Computed values

| Formula | Space group | Functional | Result |
|---|---|---|---|
| tetragonal ScRuIr2B | P4/mmm, tetragonal | DFT-r2SCAN | DOS at the Fermi level (SOC included) 0.28 per eV per atom; binding energy per atom relative to free atoms (SOC included) 6.46 eV atom⁻¹ |
| orthorhombic Zr3PdPt2ZnAl2 | Amm2, orthorhombic | DFT-r2SCAN | DOS at the Fermi level (SOC included) 0.50 per eV per atom |